Calculated properties

compound & symmetry & theory & effective electron mass at 18° to the ab-plane normal [m₀] & electron effective mass me* along the b direction [m₀] & effective mass mn* for electrons 18° away from the a axis [m₀] \\
\hline
Ge3AsP2 & C2/m & r2SCAN+rVV10 & 0.26 & 0.40 & 0.87 \\